Within r2SCAN + transition-state theory, interstitial H in amorphous InGaZnO4 of low density (4.75 g/cm³) (168-atom sample no. 5) (remark: a learned potential made the glass; the activation energy is too high, to judge by measurements) is found to have a log10 of the defect's diffusivity in cm²/s (charge +1, at 100 °C) of -21.6, a log10 of the defect's diffusivity in cm²/s (charge +1, at 200 °C) of -17.3, a log10 of the defect's diffusivity in cm²/s (charge +1, at 300 °C) of -14.4 and a log10 of the defect's diffusivity in cm²/s (charge +1, at 400 °C) of -12.5.